Calculated properties

According to transition-state theory on r2SCAN+rVV10, the reaction N-H* + Ru(EtCp)(dmpd) → N-Ru(EtCp)* + Hdmpd (Ru(EtCp)(dmpd) = (2,4-dimethylpentadienyl)(ethylcyclopentadienyl)ruthenium) at a full inhibitor layer of acetic acid (bound by AcOH + NH2* → C2H3O2* + NH3; 4.3 per nm²) on amorphous Si3N4 with 4.3 NH2 and 4.3 NH per nm² (1.16 nm² cell, gas at 10 Pa) (remark: not checked against measurements; from a constrained structure, not a true saddle; its edge-sharing tetrahedra may be unusually reactive; one patch of a glass that a learned potential made; the slab has a lower form; with estimated vibrations) has an Arrhenius activation energy at 250 °C, relative to the adsorbed state of 2.90 eV, a log10 of the prefactor of the reaction from the adsorbed state in s⁻¹ at 250 °C of 14.3, a log10 of the rate constant from the adsorbed state in s⁻¹ at 250 °C of -13.7, a log10 k_r (reverse reaction, k_r in s⁻¹) at 250 °C of 0.0 and a log10 of the fraction of impinging molecules that react at 250 °C of -24.4. According to transition-state theory on r2SCAN+rVV10, the reaction OctPO3H2 → C8H18O3P* + H* (by O-H scission; OctPO3H2 = octylphosphonic acid) on a-Al2O3 with a surface OH coverage of 7.2 per nm² (2.22 nm² cell, gas at 10 Pa) (remark: this method missed its lab check on sticking probabilities; includes a surface proton's move; one patch of a glass that a learned potential made; other bonds change too; the slab has a lower form) has an Arrhenius activation energy at 250 °C, relative to the adsorbed state of 0.65 eV, a log10 of the prefactor of the reaction from the adsorbed state in s⁻¹ at 250 °C of 13.0, a log10 of the rate constant from the adsorbed state in s⁻¹ at 250 °C of 6.7 and a log₁₀ of the forward reaction rate per surface site (s⁻¹) at 250 °C, back reaction ignored of 4.2. At the transition-state theory on optB88-vdW//r2SCAN+rVV10 level, the reaction [C4H10O3P]H* + HfCl4 → [C4H10O3P]HfCl3* + HCl at a full inhibitor layer of butylphosphonic acid (bound by BuPO3H2 + OH* → PC4H10O3* + H2O; 3.3 per nm²) on a-HfO2 with a surface OH coverage of 6.7 per nm² (1.19 nm² cell, gas at 10 Pa) (remark: not checked against measurements; an unconfirmed saddle; one patch of a glass that a learned potential made; with estimated vibrations) shows an Arrhenius activation energy at 250 °C, relative to the adsorbed state of 0.48 eV, a log10 of the rate constant from the adsorbed state in s⁻¹ at 250 °C of 8.5, a log10 k_r (reverse reaction, k_r in s⁻¹) at 250 °C of 11.7 and a log10 of the fraction of impinging molecules that react at 250 °C of 0.0. According to transition-state theory on r2SCAN+rVV10, the reaction RuO4 → RuO3* + O* at a full inhibitor layer of 1-hexyne (bound by BuCCH → C6H9* + ½ H2; 6.1 per nm²) on clean Cu(111) (1.48 nm² cell, gas at 10 Pa) (remark: not checked against measurements; each molecule is taken to wait as the bound ion; from a constrained structure, not a true saddle; the adsorbed precursor is ionized, so this holds only at about one per cell; the inhibitors move aside, over an unknown barrier; the rate leaves out the wait in a deeper state, so may be far too fast; the top may be a constrained point on the way into the layer; with estimated vibrations) has an Arrhenius activation energy at 250 °C, relative to the adsorbed state of 1.09 eV, a log10 of the prefactor of the reaction from the adsorbed state in s⁻¹ at 250 °C of 12.1 and a log10 of the rate constant from the adsorbed state in s⁻¹ at 250 °C of 1.5. At the transition-state theory on rev-vdW-DF2//r2SCAN+rVV10 level, the reaction O-H* + MoO2Cl2 → O-MoO2Cl* + HCl at a full inhibitor layer of CF3COOH (bound by CF3COOH + OH* → C2O2F3* + H2O; 3.4 per nm²), less one molecule per cell, on a-SiO2 with a surface OH coverage of 4.1 per nm² (1.45 nm² cell, gas at 10 Pa) (remark: not checked against measurements; one patch of a glass that a learned potential made; the slab has a lower form; with estimated vibrations) shows an Arrhenius activation energy at 400 °C, relative to the adsorbed state of 0.98 eV, a log10 of the rate constant from the adsorbed state in s⁻¹ at 400 °C of 4.2, a log10 k_r (reverse reaction, k_r in s⁻¹) at 400 °C of 8.8 and a log10 of the fraction of impinging molecules that react at 400 °C of -9.2. According to transition-state theory on r2SCAN+rVV10, the reaction EtOH → C2H5O* + H* (by C-H scission; EtOH = ethanol) on bare Ru(0001) (1.01 nm² cell, gas at 10 Pa) (remark: this method missed its lab check on sticking probabilities) has an Arrhenius activation energy at 250 °C, relative to the adsorbed state of 0.43 eV, a log10 of the prefactor of the reaction from the adsorbed state in s⁻¹ at 250 °C of 12.0, a log10 of the rate constant from the adsorbed state in s⁻¹ at 250 °C of 7.9, a log10 k_r (reverse reaction, k_r in s⁻¹) at 250 °C of 4.9 and a log10 of the fraction of impinging molecules that react at 250 °C of -0.2. At the transition-state theory on rev-vdW-DF2//r2SCAN+rVV10 level, the reaction FC6H4NH2 → C6H5FN* + H* (by N-H scission) on clean W(110) (1.13 nm² cell, gas at 10 Pa) (remark: this method missed its lab check on sticking probabilities) shows an Arrhenius activation energy at 250 °C, relative to the adsorbed state of 0.73 eV, a log10 of the rate constant from the adsorbed state in s⁻¹ at 250 °C of 6.5, a log10 k_r (reverse reaction, k_r in s⁻¹) at 250 °C of 3.2 and a log10 of the fraction of impinging molecules that react at 250 °C of 0.0. According to transition-state theory on optB88-vdW//r2SCAN+rVV10, the reaction MoO2Cl2 → MoO2Cl* + Cl* at a full inhibitor layer of hexafluoroacetylacetone (enol) (bound by Hhfac → C5HO2F6* + ½ H2; 2.8 per nm²) on pristine (100) surface of TiN (1.78 nm² cell, gas at 10 Pa) (remark: not checked against measurements; an unconfirmed saddle; its electronic state is in doubt; with estimated vibrations) has an Arrhenius activation energy at 400 °C, relative to the adsorbed state of 0.87 eV, a log10 of the rate constant from the adsorbed state in s⁻¹ at 400 °C of 4.0 and a log₁₀ of the forward reaction rate per surface site (s⁻¹) at 400 °C, back reaction ignored of -6.0. At the transition-state theory on r2SCAN+rVV10 level, the reaction OctPO3H2 → C8H18O3P* + H* (by O-H scission; OctPO3H2 = octylphosphonic acid) on clean Mo(110) (1.54 nm² cell, gas at 10 Pa) (remark: this method missed its lab check on sticking probabilities; crowded by its periodic images) shows an Arrhenius activation energy at 250 °C, relative to the adsorbed state of 0.01 eV, a log10 of the prefactor of the reaction from the adsorbed state in s⁻¹ at 250 °C of 12.9, a log10 of the rate constant from the adsorbed state in s⁻¹ at 250 °C of 12.7, a log10 k_r (reverse reaction, k_r in s⁻¹) at 250 °C of -4.5 and a log10 of the fraction of impinging molecules that react at 250 °C of 0.0. At the transition-state theory on HSE06-D3(BJ)//r2SCAN+rVV10 level, the reaction O-H* + Ti(NMe2)4 → O-Ti(NMe2)3* + HNMe2 (Ti(NMe2)4 = tetrakis(dimethylamido)titanium) on Cu2O(100) with 5.6 bridging OH per nm² (a model of copper's native oxide) (1.43 nm² cell, gas at 10 Pa) (remark: r2SCAN+rVV10 missed its lab check on sticking probabilities) shows an Arrhenius activation energy at 250 °C, relative to the adsorbed state of 0.21 eV, a log10 of the rate constant from the adsorbed state in s⁻¹ at 250 °C of 8.6, a log10 k_r (reverse reaction, k_r in s⁻¹) at 250 °C of 8.0 and a log10 of the fraction of impinging molecules that react at 250 °C of -0.1. According to transition-state theory on optB88-vdW//r2SCAN+rVV10, the reaction Mo(CO)5* + H2 → Mo(CO)5(H2) (which leaves the surface) on a-Ta2O5 (4.7 OH nm⁻²) with adsorbed Mo(CO)5 formed from Mo(CO)6 by release of CO (1.27 nm² cell, gas at 10 Pa) (remark: not checked against measurements; one patch of a glass that a learned potential made; the slab has a lower form) has an Arrhenius activation energy at 250 °C, relative to the adsorbed state of 0.75 eV, a log10 of the rate constant from the adsorbed state in s⁻¹ at 250 °C of 5.5, a log10 k_r (reverse reaction, k_r in s⁻¹) at 250 °C of 10.2, an E_a for desorption of the gaseous product (Arrhenius, 250 °C) of 0.70 eV, a common logarithm of k_des in s⁻¹ for the volatile product at 250 °C of 11.4 and a log10 of the fraction of impinging molecules that react at 250 °C of -6.5. According to transition-state theory on rev-vdW-DF2//r2SCAN+rVV10, the reaction NH2* + butanal → N=C4H8* + H2O on AlN(0001) fully covered by NH2 and NH3 in a 3:1 ratio, one per top Al site (1.00 nm² cell, gas at 10 Pa) (remark: this method missed its lab check on sticking probabilities; a higher saddle may lie on the way; a lower path may exist; a lower, reacted state exists; other bonds change too; the polar slab has an unscreened field; with estimated vibrations) has an Arrhenius activation energy at 250 °C, relative to the adsorbed state of 1.94 eV, a log10 of the rate constant from the adsorbed state in s⁻¹ at 250 °C of -8.0, a log10 k_r (reverse reaction, k_r in s⁻¹) at 250 °C of -2.7 and a log10 of the fraction of impinging molecules that react at 250 °C of -21.4. According to transition-state theory on rev-vdW-DF2//r2SCAN+rVV10, the reaction O-[C3H9Si]* + MoO2Cl2 → O-MoOCl2(O[C3H9Si])* at a full inhibitor layer of (dimethylamino)trimethylsilane (bound by SiMe3(NMe2) + H* → SiC3H9* + C2H7N; 3.4 per nm²) on a-TiO2 with a surface OH coverage of 4.1 per nm² (1.46 nm² cell, gas at 10 Pa) (remark: not checked against measurements; one patch of a glass that a learned potential made; with estimated vibrations) has an Arrhenius activation energy at 400 °C, relative to the adsorbed state of 1.30 eV, a log10 of the rate constant from the adsorbed state in s⁻¹ at 400 °C of 2.0, a log10 k_r (reverse reaction, k_r in s⁻¹) at 400 °C of 3.0 and a log₁₀ of the forward reaction rate per surface site (s⁻¹) at 400 °C, back reaction ignored of -8.3. At the transition-state theory on r2SCAN+rVV10 level, the reaction Ge-H* + SiH4 → Ge-SiH3* + H2 on Si0.5Ge0.5(100)-(2×1), with one H on each dimer atom (1.22 nm² cell, gas at 10 Pa) (remark: this method missed its lab check on sticking probabilities; one random arrangement of the alloy) shows an Arrhenius activation energy at 250 °C, relative to the adsorbed state of 2.03 eV, a log10 of the prefactor of the reaction from the adsorbed state in s⁻¹ at 250 °C of 11.9, a log10 of the rate constant from the adsorbed state in s⁻¹ at 250 °C of -7.6, a log10 k_r (reverse reaction, k_r in s⁻¹) at 250 °C of -11.2 and a log10 of the fraction of impinging molecules that react at 250 °C of -20.5. At the transition-state theory on r2SCAN+rVV10 level, the reaction Hacac → C5H7O2* + H* (by C-H scission; Hacac = acetylacetone (enol)) on clean Co(0001) (0.84 nm² cell, gas at 10 Pa) (remark: this method missed its lab check on sticking probabilities) shows an Arrhenius activation energy at 250 °C, relative to the adsorbed state of 0.38 eV, a log10 of the prefactor of the reaction from the adsorbed state in s⁻¹ at 250 °C of 12.4, a log10 of the rate constant from the adsorbed state in s⁻¹ at 250 °C of 8.7, a log10 k_r (reverse reaction, k_r in s⁻¹) at 250 °C of 4.4 and a log10 of the fraction of impinging molecules that react at 250 °C of 0.0.